DFT results

| Formula | Space group | Case | Theory | Remark | Result |
|---|---|---|---|---|---|
| amorphous SiBCN with 8% H (modelled as Si28B24N54C8H10) | - | reaction B-C + CH3OH → B-OCH3 + H-C of one molecule with one B-C bond, at one 1.6 Å bond picked as typical, with the attacked B bonded to 2 N and 1 C, and the leaving C to 2 B and 2 Si at angles of 92°, 118° and 121° to the bond | r2SCAN+rVV10 | this method missed its lab check on reaction energies; the glass is a bond-switching model; this glass's gap and easiest reactions may be those of defects | reaction Gibbs energy at 25 °C and 1 bar partial pressure of each gas 2.08 eV; reaction Gibbs energy at 400 °C and 1 bar partial pressure of each gas 2.87 eV; reaction Gibbs energy at 900 °C and 1 bar partial pressure of each gas 3.90 eV |
| Sn at the Σ3 (112)[1-10] symmetric tilt grain boundary in fcc Ir | - | substituting for Ir, 1.38 solute atoms per nm² | r2SCAN + Landauer transport | this method missed its lab check on pure metals' clean boundaries; may not be converged | segregation-induced change in GB specific resistance 0.067 fΩ m²; AR 0.642 fΩ m²; mean electron reflectance 56.1 %; ballistic Landauer conductance per unit area 0.8744 ×10¹⁵ S/m² |
| clean Ge(100)-p(2×2) with buckled dimers | - | adsorbed product of the step ZrCl4 → ZrCl3* + Cl*, surface coverage 0.78 nm⁻² | r2SCAN on r2SCAN+rVV10 geometries | the product may have lower forms | ΔE<sub>vac</sub> relative to the adsorbate-free surface 0.74 eV |
| CuAu-I ordered InGaAs<sub>2</sub> | P-4m2, tetragonal | complex of a tin dopant on an indium site and a carbon dopant on an arsenic site, In and Ga in alternate (001) planes (the real alloy is mostly random), charge 0, Cs symmetry, atom: the defect's C, with 2 Ga, 1 Sn and 1 In as neighbours | r2SCAN meta-GGA | - | Einstein wavenumber ν̃_E in the stiffest direction with the remaining atoms held fixed 509 1/cm; Einstein wavenumber along the intermediate principal axis (all other atoms fixed) 505 1/cm; Einstein-oscillator wavenumber ν̃_E for one atom vibrating along its axis of smallest force constant in an otherwise rigid lattice 493 1/cm |
| non-crystalline In–Ga–Zn oxide with [In]:[Ga]:[Zn] = 2:3:1 | - | In atom (neighbours O at 2.09, 2.12, 2.15, 2.18, 2.32 and 2.36 Å; nearest metal In at 2.99 Å; 4.01 Å from the defect) at an O vacancy with one H 3.0 Å away (charge 0; as H on metal; the missing O was bonded to 2 In, 1 Ga and 1 Zn; the metals nearest to the vacant site are In at 1.9 Å, In at 2.0 Å, In at 2.6 Å, In at 2.9 Å and In at 3.4 Å) | LAK on r2SCAN geometries | not checked against measurements; a learned potential made the glass; the structure isn't a minimum in HSE06; the isotropic part lacks core polarization; this form is never the stable one in HSE06 | isotropic hyperfine constant A<sub>iso</sub> of ¹¹⁵In 51.3 MHz; ¹¹⁵In hyperfine coupling tensor principal component (smallest in magnitude) 50.6 MHz; intermediate-magnitude principal value of the ¹¹⁵In hyperfine tensor 51.3 MHz; ¹¹⁵In hyperfine coupling tensor principal component (largest in magnitude) 52.1 MHz |
| a-In-Ga-O (cation ratio In:Ga = 1:5) | - | Ga atom (bonded to 4 O at 1.81 to 1.88 Å) (the higher in coupling of 2 such), non-defective cell, melt-quench realization 6 | LAK on r2SCAN geometries | such values missed their lab check; a learned potential made the glass | ⁷¹Ga quadrupolar coupling constant C_Q 22.3 MHz |
| monoclinic hafnium dioxide | - | complex of an interstitial hydrogen atom and a missing hafnium atom, μ<sub>tot</sub>(q = 0) = 1 μB, μ<sub>tot</sub>(q = -1) = 0 μB | HISS | the host also self-traps holes; such barriers missed their lab check, and real ones can be far lower | hole capture barrier from Marcus theory (initial charge state -1) 0.05 eV |
| CH<sub>3</sub>CH(CH<sub>3</sub>)N(a) → CH<sub>3</sub>C(CH<sub>3</sub>)N(a) + H(a) on the Al-terminated (100) face of NiAl | - | - | r2SCAN+rVV10//rev-vdW-DF2 | not checked against measurements | reaction energy with each species adsorbed separately -0.47 eV |
| TiI4 + 4/3 (CH3)2NNH2 → TiN + 4/3 CH3NCH2 + 1/6 N2 + 4 HI, with TiN solid and all other species gaseous | - | - | rev-vdW-DF2 | this method missed its lab check, putting depositions too far uphill | ΔE<sub>el</sub> for the reaction 1.41 eV; reaction Gibbs energy at 200 °C with all gaseous species at partial pressures of 1 bar -1.28 eV; reaction Gibbs energy at 300 °C with all gaseous species at partial pressures of 1 bar -1.71 eV; reaction Gibbs energy at 400 °C with all gaseous species at partial pressures of 1 bar -2.14 eV |
| a-Ga-Zn-O (cation ratio Ga:Zn = 1:5) | - | O atom (bonded to 4 Zn; 3.48 Å from the defect) at interstitial H (charge +1; as a hydroxyl; nearest metals Zn at 2.5 Å, Zn at 2.5 Å, Zn at 2.6 Å, Zn at 2.8 Å and Zn at 2.9 Å) | LAK on r2SCAN geometries | such values missed their lab check; a learned potential made the glass; includes a lasting rearrangement of the glass | NQCC C_Q for ¹⁷O 2.02 MHz |
| free-standing wurtzite (P6_3mc) AlN(0001) slab with 6 cation layers | - | 2×2 cell, with 1 × (Cl⁻ added on the positive face and H⁺ added on the negative face) per 33 Å² cell, faces named by its polarization as cut | r2SCAN+rVV10 | not checked against measurements; the film left that phase as it relaxed, and what it became depends on the search; sensitive to the arrangement of H | vacuum level (VL) offset of the +P face with respect to the −P face 3.99 eV |
| galena (PbS) | Fm-3m | O on S's site | HSE06 hybrid DFT | - | shortest O–Pb separation, defect charge 0 2.30 angstrom; O dopant offset from the lattice site at q = 0 0.74 angstrom |
| bare Cu(111) surface | - | Cl atom (in a molecule with no bond to the surface; bonded to Si; one of 3 alike) of intact adsorbed Si(nPr)Cl3, surface coverage 1.14 nm⁻² | r2SCAN on r2SCAN+rVV10 geometries | at best metastable, as a reacted form is lower | initial-state Bader charge of Cl (no core hole) -0.76 e; Bader charge of Cl with the core hole (hole charge included) -0.07 e; Bader electron gain ΔN of the adsorbate in response to core ionization (overestimates the transferred charge) 0.36; spread of initial-state Cl 2p3/2 binding-energy shifts over like sites (maximum minus minimum) 0.21 eV |
| excess chlorine atom in a-Al<sub>60</sub>Ti<sub>40</sub> | - | without quantum tunnelling, averaged across cells | PBEsol + harmonic transition-state theory on rescaled r2SCAN geometries and vibrations | not checked against measurements; a site's energy may be too low, if the glass itself settled; a most stable site has a host atom moved to another place, and a lower one may have been missed; the glass itself settled at a site, which makes this unsure; the chain of hops may not join up in DFT; mostly host atoms move at a saddle, so the prefactor is poor; for H in metallic glasses such barriers are mostly above the measured ones; a learned potential made the glass; may be off by several orders of magnitude | common logarithm of the diffusion coefficient D (m² s⁻¹) at 25 °C -42.3; common logarithm of the diffusion coefficient D (m² s⁻¹) at 100 °C -35.2; common logarithm of the diffusion coefficient D (m² s⁻¹) at 400 °C -22.6 |
| iridium monosilicide (IrSi) | Pnma, orthorhombic | magnesium diffusing interstitially, lattice parameters b < a < c | PBEsol on r2SCAN geometries | not checked against measurements | energy barrier for migration parallel to [010] 1.13 eV; activation energy for migration within the (100) plane 1.67 eV; migration barrier in all three dimensions 1.96 eV; solution energy at the highest saddle point, relative to bulk Mg 2.98 eV; energy of the true interstitial relative to the lowest-energy configuration, in which it occupies a host site 0.83 eV; E<sub>m</sub> for the direct interstitial mechanism, solute never residing on a host site 0.84 eV |
| GeSe in the amorphous state | - | reaction Ge-Ge + H2O → Ge-OH + H-Ge of one molecule with one Ge-Ge bond, at a 2.56 Å bond chosen as representative, where the Ge under attack is bound to 1 Se and 2 Ge and the departing Ge to 1 Se and 3 Ge, the latter's back bonds at 98°, 128° and 132° to the bond | r2SCAN+rVV10 | barely checked against measurements; a learned potential made the glass; other bonds change too; probably about 0.2 eV too low, to judge by coupled cluster on molecules; includes the molecule's move from another atom, where it may react more easily; the attacked bond doesn't fully break | transition-state energy above the molecule's lowest state beside the bond 1.71 eV |